Calculated properties

According to HSE06, Sc3Hf2TaCo6 (Cmmm) has a cell volume per atom of 16.1 A^3/atom.